Bi1 Ca2 K2 Sb1 in P4mm, Ge_Bi defect, 1 in every 4 substituted by DD-r2SCANH (remark: doubtful) => calculated widest gap near the Fermi level 1.104 eV
delafossite YCuO2 in R-3m by DFT-HSE06 => calculated widest gap near the Fermi level 3.962 eV, calculated gap between filled and empty levels 3.962 eV [lab value: YCuO2 (phase not stated): optical gap 3.5 eV]